RbCoCrTe3 (space group P21/m) by r²SCAN+rVV10 => rubidium electric field gradient (Vzz) -3.18 ×10²¹ V/m², EFG asymmetry (Rb) 0.62, Rb NQCC (absolute value) 10.3 MHz, highest zero-field quadrupole resonance frequency of the Rb nuclei 5.46 MHz, cobalt electric field gradient (Vzz) 2.88 ×10²¹ V/m², EFG asymmetry (Co) 0.43
MnVO4 (space group C2/m) by r²SCAN+U => manganese electric field gradient (Vzz) -0.52 ×10²¹ V/m², EFG asymmetry (Mn) 0.54, Mn NQCC (absolute value) 4.14 MHz, highest zero-field quadrupole resonance frequency of the Mn nuclei 1.18 MHz, vanadium electric field gradient (Vzz) -3.60 ×10²¹ V/m², EFG asymmetry (V) 0.07
SrLa2SnN4 (space group Cmcm) by r2SCAN => strontium electric field gradient (Vzz) 1.44 ×10²¹ V/m², EFG asymmetry (Sr) 0.36, Sr NQCC (absolute value) 10.6 MHz, highest zero-field quadrupole resonance frequency of the Sr nuclei 1.75 MHz, lanthanum electric field gradient (Vzz) 7.65 ×10²¹ V/m², EFG asymmetry (La) 0.00
YTiIr2Al (space group I-4m2) by r2SCAN => yttrium electric field gradient (Vzz) 6.68 ×10²¹ V/m², EFG asymmetry (Y) 0.00, titanium electric field gradient (Vzz) 1.09 ×10²¹ V/m², EFG asymmetry (Ti) 0.00, Ti NQCC (absolute value) 6.52 MHz, highest zero-field quadrupole resonance frequency of the Ti nuclei 1.40 MHz
NbGaAl2 (space group I-4m2) by r2SCAN => niobium electric field gradient (Vzz) -6.56 ×10²¹ V/m², EFG asymmetry (Nb) 0.00, Nb NQCC (absolute value) 50.7 MHz, highest zero-field quadrupole resonance frequency of the Nb nuclei 8.46 MHz, gallium electric field gradient (Vzz) -2.01 ×10²¹ V/m², EFG asymmetry (Ga) 0.00
Cu5Au2Ge (space group I4/mmm) by r2SCAN => germanium electric field gradient (Vzz) 2.58 ×10²¹ V/m², EFG asymmetry (Ge) 0.00, Ge NQCC (absolute value) 12.2 MHz, highest zero-field quadrupole resonance frequency of the Ge nuclei 2.04 MHz
CaNiRhP2 (space group I-4m2) by r2SCAN => calcium electric field gradient (Vzz) -0.63 ×10²¹ V/m², EFG asymmetry (Ca) 0.00, Ca NQCC (absolute value) 0.618 MHz, highest zero-field quadrupole resonance frequency of the Ca nuclei 0.132 MHz, nickel electric field gradient (Vzz) -1.06 ×10²¹ V/m², EFG asymmetry (Ni) 0.00
BaPd3Rh4O12 (space group Im-3) by r2SCAN => barium electric field gradient (Vzz) 0.00 ×10²¹ V/m², rhodium electric field gradient (Vzz) 3.44 ×10²¹ V/m², EFG asymmetry (Rh) 0.00, oxygen electric field gradient (Vzz) -10.5 ×10²¹ V/m², EFG asymmetry (O) 0.47, O NQCC (absolute value) 6.48 MHz
Sc2TiNiCu2Al3 (space group Amm2) by r2SCAN => scandium electric field gradient (Vzz) 0.89 ×10²¹ V/m², EFG asymmetry (Sc) 0.83, Sc NQCC (absolute value) 4.71 MHz, highest zero-field quadrupole resonance frequency of the Sc nuclei 0.935 MHz, titanium electric field gradient (Vzz) -0.83 ×10²¹ V/m², EFG asymmetry (Ti) 0.85
Y2PdZn3Ga4 (space group P-4m2) by r2SCAN => yttrium electric field gradient (Vzz) 3.09 ×10²¹ V/m², EFG asymmetry (Y) 0.29, palladium electric field gradient (Vzz) -2.56 ×10²¹ V/m², EFG asymmetry (Pd) 0.00, Pd NQCC (absolute value) 40.8 MHz, highest zero-field quadrupole resonance frequency of the Pd nuclei 12.2 MHz
CaCl2·H2O (space group Pnma) by r²SCAN+rVV10 => calcium electric field gradient (Vzz) -2.00 ×10²¹ V/m², EFG asymmetry (Ca) 0.04, Ca NQCC (absolute value) 1.98 MHz, highest zero-field quadrupole resonance frequency of the Ca nuclei 0.424 MHz, oxygen electric field gradient (Vzz) -13.1 ×10²¹ V/m², EFG asymmetry (O) 0.82
Mn2Ni3Si (space group P63/mmc) by r2SCAN => manganese electric field gradient (Vzz) -2.48 ×10²¹ V/m², EFG asymmetry (Mn) 0.00, Mn NQCC (absolute value) 19.8 MHz, highest zero-field quadrupole resonance frequency of the Mn nuclei 5.94 MHz, nickel electric field gradient (Vzz) -2.84 ×10²¹ V/m², EFG asymmetry (Ni) 0.16
Yb2CoFeO6 (space group C2/m) by r²SCAN+U => cobalt electric field gradient (Vzz) 3.03 ×10²¹ V/m², EFG asymmetry (Co) 0.59, Co NQCC (absolute value) 30.8 MHz, highest zero-field quadrupole resonance frequency of the Co nuclei 6.36 MHz, iron electric field gradient (Vzz) -1.33 ×10²¹ V/m², EFG asymmetry (Fe) 0.24
Ca4PdAg2 (space group R-3m) by r2SCAN => palladium electric field gradient (Vzz) -0.40 ×10²¹ V/m², EFG asymmetry (Pd) 0.00, Pd NQCC (absolute value) 6.31 MHz, highest zero-field quadrupole resonance frequency of the Pd nuclei 1.89 MHz, silver electric field gradient (Vzz) -1.75 ×10²¹ V/m², EFG asymmetry (Ag) 0.00
YPtGe (space group P-6m2) by r2SCAN => yttrium electric field gradient (Vzz) 0.02 ×10²¹ V/m², germanium electric field gradient (Vzz) 10.9 ×10²¹ V/m², EFG asymmetry (Ge) 0.00, Ge NQCC (absolute value) 51.6 MHz, highest zero-field quadrupole resonance frequency of the Ge nuclei 8.61 MHz
La6Au2ON (space group P21/c) by r²SCAN+rVV10 => oxygen electric field gradient (Vzz) 0.64 ×10²¹ V/m², EFG asymmetry (O) 0.82, O NQCC (absolute value) 0.398 MHz, highest zero-field quadrupole resonance frequency of the O nuclei 0.108 MHz, nitrogen electric field gradient (Vzz) -0.46 ×10²¹ V/m², EFG asymmetry (N) 0.96
Zr2Pd2AlSb (space group I-42d) by r2SCAN => zirconium electric field gradient (Vzz) -3.89 ×10²¹ V/m², EFG asymmetry (Zr) 0.91, Zr NQCC (absolute value) 16.6 MHz, highest zero-field quadrupole resonance frequency of the Zr nuclei 4.44 MHz, aluminum electric field gradient (Vzz) -0.177 ×10²¹ V/m², EFG asymmetry (Al) 0.00
Sr4Au (space group I4/m) by r2SCAN => strontium electric field gradient (Vzz) 2.30 ×10²¹ V/m², EFG asymmetry (Sr) 0.78, Sr NQCC (absolute value) 17.0 MHz, highest zero-field quadrupole resonance frequency of the Sr nuclei 2.68 MHz
Cu2SnO3 (space group Imm2) by r2SCAN => copper electric field gradient (Vzz) 8.58 ×10²¹ V/m², EFG asymmetry (Cu) 0.05, Cu NQCC (absolute value) 45.6 MHz, highest zero-field quadrupole resonance frequency of the Cu nuclei 22.8 MHz, tin electric field gradient (Vzz) 8.07 ×10²¹ V/m², EFG asymmetry (Sn) 0.02
InTaTeO5(TeO3) (space group Pca21) by r2SCAN => indium electric field gradient (Vzz) -5.08 ×10²¹ V/m², EFG asymmetry (In) 0.40, In NQCC (absolute value) 94.8 MHz, highest zero-field quadrupole resonance frequency of the In nuclei 15.6 MHz, tantalum electric field gradient (Vzz) 24.9 ×10²¹ V/m², EFG asymmetry (Ta) 0.12
CuMo6Se6 (space group C2/m) by r²SCAN+rVV10 => copper electric field gradient (Vzz) -4.07 ×10²¹ V/m², EFG asymmetry (Cu) 0.92, Cu NQCC (absolute value) 21.6 MHz, highest zero-field quadrupole resonance frequency of the Cu nuclei 12.3 MHz
Na3Sr2PaTe6 (space group C2/m) by r²SCAN+rVV10 => strontium electric field gradient (Vzz) 1.02 ×10²¹ V/m², EFG asymmetry (Sr) 0.17, Sr NQCC (absolute value) 7.51 MHz, highest zero-field quadrupole resonance frequency of the Sr nuclei 1.25 MHz, protactinium electric field gradient (Vzz) -3.72 ×10²¹ V/m², EFG asymmetry (Pa) 0.56
Ag2Cr3TaS8 (space group P2221) by r2SCAN => tantalum electric field gradient (Vzz) -17.0 ×10²¹ V/m², EFG asymmetry (Ta) 0.29, Ta NQCC (absolute value) 1304 MHz, highest zero-field quadrupole resonance frequency of the Ta nuclei 277 MHz
Sc5MnCo6 (space group Immm) by r2SCAN => manganese electric field gradient (Vzz) -0.45 ×10²¹ V/m², EFG asymmetry (Mn) 0.82, Mn NQCC (absolute value) 3.63 MHz, highest zero-field quadrupole resonance frequency of the Mn nuclei 0.988 MHz
NbMoPd4 (space group Pmmm) by r2SCAN => niobium electric field gradient (Vzz) -3.73 ×10²¹ V/m², EFG asymmetry (Nb) 0.44, Nb NQCC (absolute value) 28.9 MHz, highest zero-field quadrupole resonance frequency of the Nb nuclei 4.73 MHz, molybdenum electric field gradient (Vzz) -1.46 ×10²¹ V/m², EFG asymmetry (Mo) 0.26
Rb2PbNb2O7 (space group Imm2) by r2SCAN => niobium electric field gradient (Vzz) -8.82 ×10²¹ V/m², EFG asymmetry (Nb) 0.70, Nb NQCC (absolute value) 68.3 MHz, highest zero-field quadrupole resonance frequency of the Nb nuclei 10.9 MHz
HfMnAu6 (space group C2/m) by r2SCAN => hafnium electric field gradient (Vzz) 6.33 ×10²¹ V/m², EFG asymmetry (Hf) 0.56, Hf NQCC (absolute value) 516 MHz, highest zero-field quadrupole resonance frequency of the Hf nuclei 107 MHz, manganese electric field gradient (Vzz) 0.52 ×10²¹ V/m², EFG asymmetry (Mn) 0.11
BaSn4Te5 (space group Immm) by r²SCAN+rVV10 => barium electric field gradient (Vzz) -8.89 ×10²¹ V/m², EFG asymmetry (Ba) 0.42, Ba NQCC (absolute value) 50.7 MHz, highest zero-field quadrupole resonance frequency of the Ba nuclei 26.1 MHz
Mg3Rh3Sb (space group R-3m) by r2SCAN => antimony electric field gradient (Vzz) 4.52 ×10²¹ V/m², EFG asymmetry (Sb) 0.00, Sb NQCC (absolute value) 59.3 MHz, highest zero-field quadrupole resonance frequency of the Sb nuclei 17.8 MHz
TlGaCl4 (thallium(I) tetrachlorogallate) (space group P21/m) by r²SCAN+rVV10 => thallium electric field gradient (Vzz) -3.45 ×10²¹ V/m², EFG asymmetry (Tl) 0.56, gallium electric field gradient (Vzz) -0.92 ×10²¹ V/m², EFG asymmetry (Ga) 0.02, Ga NQCC (absolute value) 3.80 MHz, highest zero-field quadrupole resonance frequency of the Ga nuclei 1.90 MHz
Ti4TaB6 (space group Cmmm) by r2SCAN => tantalum electric field gradient (Vzz) 11.3 ×10²¹ V/m², EFG asymmetry (Ta) 0.21, Ta NQCC (absolute value) 865 MHz, highest zero-field quadrupole resonance frequency of the Ta nuclei 185 MHz
PdZnIn (space group Cmcm) by r2SCAN => palladium electric field gradient (Vzz) -2.16 ×10²¹ V/m², EFG asymmetry (Pd) 0.11, Pd NQCC (absolute value) 34.4 MHz, highest zero-field quadrupole resonance frequency of the Pd nuclei 10.3 MHz, zinc electric field gradient (Vzz) 8.48 ×10²¹ V/m², EFG asymmetry (Zn) 0.32